Simulation summary

[r²SCAN] ScMoSnN (P6₃mc, hexagonal): phonon resistivity ρ_ph perpendicular to c at T = 300 K = 31.63 μΩ·cm, phonon-limited electrical resistivity ρ_c at 300 K = 53.07 μΩ·cm, electron-phonon interaction constant lambda = 0.510, electronic mean free path ℓ at 300 K = 5.582 nm
[mBEEF] HfV₂Se₄ (Imma, orthorhombic): calculated smallest valence-to-conduction band gap at the same k-point = 0.794 eV
[MS-PBEl] TaWSe₂Te₂ (P3m1, trigonal): electronic DOS in a window of about ±0.2 eV centered on the Fermi energy = 0.509 states/eV per atom
[GFN1-xTB (tight binding)] ordered In₀.₄Al₀.₆As₀.₆P₀.₄ (R3m, rhombohedral): mean atomic volume = 23.2 Å³ per atom